We ran PBEsol with ACBN0's U's on WTeO<sub>6</sub> (R-3, no. 148) and found that its mean U of the most electronegative anion's p shell by ACBN0 is 8.3 eV. When CaAs<sub>2</sub>O<sub>6</sub> (P6<sub>3</sub>/mcm, no. 193) is calculated with PBEsol with ACBN0's U's, the mean U of the most electronegative anion's p shell by ACBN0 is 8.0 eV.